DFT results

* bilayer of GaSe-type GaInSe2 (Se-Ga-In-Se from the bottom) on SnSe2 in AbC BaaB stacking, sites lettered from the bottom, anions in capitals, strained to a common lattice: r2SCAN+rVV10 (remark: not checked against measurements) energy relative to AbC AccA stacking 4.69 meV per unit cell, perpendicular distance between facing atomic planes of neighbouring layers 3.193 Å, electrostatic potential offset between vacuum plateaus (top minus bottom) -265.5 mV, interlayer shear mode frequency in the rigid-layer approximation 13.6 1/cm, rigid-layer breathing mode frequency 24.0 1/cm, transferred electron density Δn (bottom layer → top layer) -0.62 ×10¹² cm⁻²
* bilayer of GaSe-type Ga2SSe (Se-Ga-Ga-S from the bottom) on HfS2 in AbC BaaB stacking, sites lettered from the bottom, anions in capitals, strained to a common lattice: r2SCAN+rVV10 (remark: not checked against measurements) energy relative to AbC AccA stacking 12.85 meV per unit cell, perpendicular distance between facing atomic planes of neighbouring layers 3.252 Å, electrostatic potential offset between vacuum plateaus (top minus bottom) -227.4 mV, interlayer shear mode frequency in the rigid-layer approximation 11.3 1/cm, rigid-layer breathing mode frequency 27.6 1/cm, transferred electron density Δn (bottom layer → top layer) 0.15 ×10¹² cm⁻²
* bilayer of GaSe-type GaInS2 (S-Ga-In-S from the bottom) on SnSe2 midway between AbC AccA and AbC BaaB stacking, sites lettered from the bottom, anions in capitals, strained to a common lattice: r2SCAN+rVV10 (remark: not checked against measurements) energy relative to AbC AccA stacking 15.55 meV per unit cell, perpendicular distance between facing atomic planes of neighbouring layers 3.289 Å, electrostatic potential offset between vacuum plateaus (top minus bottom) -327.2 mV